DFT results

Compound	Symmetry	Method	Remark	ΔE_mix vs. P4/mmm Fe₃Co₂Ni and P4/mmm Fe₃Co₂Pd [meV atom⁻¹]
Fe6Co4NiPd	I4/mmm	LDA (VWN)	doubtful: it includes the strain energy of another functional's geometry	5.034